Q: What does HSE06-D3(BJ)//r2SCAN+rVV10 give for the reaction H* + Br* → HBr(g) (recombinative desorption) at neighbouring atoms of two dimers in one row (Ge-H and Sn-Br) on Ge(001)-(2×1) with all other surface sites capped by H (cell cross-section 2.56 nm² parallel to the surface) (remark: not checked against measurements)?
A: The reaction energy (to the separated products) is 2.39 eV, the reaction energy (to the adsorbed products, before desorption) is 2.16 eV and the desorption energy of the gaseous product is 0.23 eV.

Q: What does harmonic transition-state theory on r2SCAN+rVV10//rev-vdW-DF2 give for CH3C(O)2CHC(CH3)O* → acac* + O* on the Pt(111) surface (acac: acetylacetonate) (remark: the same calculation in rev-vdW-DF2 missed its lab check on barriers)?
A: The log10 of the forward rate constant in s⁻¹ (200 °C) is 5.6, the log10 of the forward rate constant in s⁻¹ (300 °C) is 7.0, the log10 of the forward rate constant in s⁻¹ (400 °C) is 7.9 and the log10 of the backward rate constant in s⁻¹ (300 °C, per site at unit coverages) is 3.4.

Task: estimate the r2SCAN result for a vacancy of O next to interstitial H in α-SnO (P4/nmm) (charge +1, Cs but nearly D2d symmetry, local vibrational mode: the 2nd highest of 3) (remark: the H fills the vacancy; less sure, as it changed much in a smaller cell).
Answer: harmonic wavenumber 855 cm-1 and harmonic wavenumber (D in place of the defect's H) 628 cm-1

Q: What does LAK on r2SCAN geometries give for an O atom (bonded to 1 Ga and 3 Zn; 3.62 Å from the defect) at an O vacancy with one H 2.3 Å away (charge -1; as H on metal; the missing O was bonded to 2 Ga and 1 Zn; the metals nearest to the vacant site are Ga at 1.6 Å, Ga at 1.8 Å, Zn at 2.5 Å, Zn at 2.9 Å and Zn at 3.3 Å) in amorphous Ga-Zn oxide (Ga:Zn = 1:5) (remark: such values missed their lab check; a learned potential made the glass; metals trap two of the electrons, and in HSE06 such forms are almost never as stable as charge +1)?
A: The quadrupole coupling C_Q of ¹⁷O is -1.18 MHz.

Task: estimate the vdW-DF2 result for W(CO)6/Pd(111), clean surface (coverage 0.95 per nm², reacted: split into WC5O5 (on Pd) and CO (on Pd), 1 W-C bond opened) (remark: the same calculation in r2SCAN+rVV10 missed its lab check; other products may be lower).
Answer: reactive adsorption energy from the gas (negative if exothermic) -1.78 eV

Task: estimate the HSE06 result for the H interstitial (H_i) in c-BAs (spin-polarized, total moment 0 μB at charge state +1 and 1 μB at charge state 0).
Answer: mass-weighted displacement ΔQ between the charge states (+1/0) 1.71 amu^½ Å and largest displacement of an atom between the charge states (+1/0) 0.41 Å

Q: What does r2SCAN+rVV10 on r2SCAN geometries give for amorphous BN (sp²-bonded) containing one interstitial Ge atom (in the 0 charge state, mean over the most stable site of each cell) (remark: not checked against measurements; the glass is a bond-switching model; the guest binds to a flaw of the glass in some cells; the glass settled further in some cells)?
A: The solution energy (against bulk Ge) is -0.34 eV and the solution energy (against a free Ge atom) is -4.40 eV.

Task: estimate the PBEsol ΔSCF on r2SCAN+rVV10 geometries result for an N atom (bonded to 2 C and Si, and to Al of the surface; one of 2 alike) of intact adsorbed SiH2(NMe2)2 on clean α-Al2O3(0001) surface (surface coverage 0.73 nm⁻²) (remark: not checked against measurements; partly dissociated, with a bond stretched by over 18%; a bond of the surface opens).
Answer: core-level N 1s binding-energy shift (relative to N bonded to 2 C and Si in gaseous SiH2(NMe2)2) -0.24 eV

Q: What does RPBE on rescaled r2SCAN geometries give for an isolated 0.98 nm thick (0001) slab of Ta2N (P-3m1) (6 atomic planes, both surfaces ending in Ta 1.26 Å above the adjacent N plane as cut) (remark: this method missed its lab check on elements' work functions)?
A: The work function is 4.74 eV.

Task: estimate the r2SCAN result for an O atom (bonded to 1 Ga and 2 Zn; 3.51 Å from the defect) at an O vacancy (charge 0; the missing O was bonded to 4 Zn; nearest metals Zn at 1.6 Å, Zn at 1.8 Å, Zn at 1.8 Å, Zn at 2.9 Å and Zn at 3.1 Å) in non-crystalline In–Ga–Zn oxide with [In]:[Ga]:[Zn] = 1:3:6 (remark: such values missed their lab check; a learned potential made the glass).
Answer: quadrupole coupling C_Q of ¹⁷O -2.92 MHz and field-gradient asymmetry η 0.36

Task: estimate the TASK on r2SCAN geometries result for BAs (F-43m) with S on 1.56% of the As sites (5.7×10²⁰ cm⁻³) (periodic array of neutral dopants, at the undoped r2SCAN lattice, no spin-orbit coupling) (remark: not checked against measurements).
Answer: Fermi level above the conduction band edge (undoped host with as many electrons in jellium) 0.205 eV

Task: estimate the r2SCAN+rVV10 result for the reaction O-SiI3* + H2O → O-SiI2(OH)* + HI (co-reactant's ligand exchange; following O-H* + SiI4 → O-SiI3* + HI; the grafted Si is bonded to one O of the surface) on α-cristobalite SiO2(101) with a single-silanol density of 4.9 nm⁻² (calculated in a cell of 1.63 square nanometers) (remark: not checked against measurements).
Answer: adsorption energy before reaction (negative if bound) -0.76 eV, reaction energy (from the separated reactants to the separated products) -0.43 eV, reaction energy (from the separated reactants to the separated products, at the best site found) -0.59 eV, reaction energy (from the separated reactants to the adsorbed products, before desorption) -0.96 eV and desorption energy of the gaseous product 0.53 eV